{"formula": "Sr3Ni4Ir2As6", "sg": "Immm", "xc": "r2SCAN", "absorption of a small sphere in water (400 to 700 nm) [μm²/μm³]": 23, "absorption of a small sphere in water (700 to 1350 nm) [μm²/μm³]": 8.5}
{"formula": "MgZrAu₂", "sg": "Fm3̄m", "xc": "r2SCAN", "absorption of a small sphere in water (400 to 700 nm) [μm²/μm³]": 22, "absorption of a small sphere in water (700 to 1350 nm) [μm²/μm³]": 7.0}